{"compound": "Be2Br3Cl", "space_group": "Cm", "method": "DFT (LDA)", "remark": "doubtful: it includes the strain energy of another functional's geometry", "enthalpy of mixing ΔH_mix from the Ibam end members BeCl2 and BeBr2 [meV/atom]": 4.649}
{"compound": "orthorhombic BeBrCl", "space_group": "Ima2", "method": "PBE+D3", "remark": "doubtful: it includes the strain energy of another functional's geometry", "enthalpy of mixing ΔH_mix from the Ibam end members BeCl2 and BeBr2 [meV/atom]": 5.208}